Simulation summary

MACE-MPA-0 (machine-learned potential) predicts that ZnHfO3 (Pnma) has an energy of formation of -2.75 eV/atom. HSE06 gives K8Na3Tl13 (R-3m, #166) (remark: doubtful: it includes the strain energy of another functional's geometry) an energy of formation of -0.15 eV/atom.